{"compound": "Pt₂BeAg", "space_group": "Fm3̄m, no. 225", "method": "DFT (r2SCAN)", "average volume per atom [A^3/atom]": 14.2}
{"compound": "Y₃Sc₄N₇", "space_group": "R3̄m, no. 166", "system": "R-3m order with 43% unlike pairs", "method": "DFT-PBEsol", "average volume per atom [A^3/atom]": 12.5}
{"compound": "Ti₂SiGe", "space_group": "Pmmm, no. 47", "system": "-1% biaxial strain in the (001) plane", "method": "DFT-PBE", "N(E) within ~0.2 eV of EF [states/eV per atom]": 0.590}
{"compound": "gadolinium nickel borocarbide", "space_group": "I4/mmm, no. 139", "method": "DFT-PBE", "N(E) within ~0.2 eV of EF [states/eV per atom]": 0.475, "degree of spin polarisation around EF [%]": -8.93, "largest atomic spin magnetic moment [Bohr magnetons]": 6.760}
{"compound": "HZO", "space_group": "P2₁/m, no. 11", "system": "+2.25% shear strain between [100] and [010]", "method": "SevenNet-l3i5 (machine-learned potential)", "E(ε) − E(0) [meV per atom]": 0.892, "shearing stress [GPa]": 1.099}
{"compound": "BiP3Se2Te4", "space_group": "Imm2", "method": "DFT-PBEsol", "E_f [eV per atom]": 0.14}
{"compound": "GaB₅As₆", "space_group": "Pmm2, no. 25", "method": "rSCAN", "hole effective mass (harmonic mean over directions) [m0]": 0.273}
{"compound": "CdSnO₂", "space_group": "P2₁/m, no. 11", "method": "r2SCAN+D3(BJ)", "computed Eg (direct) [eV]": 1.182}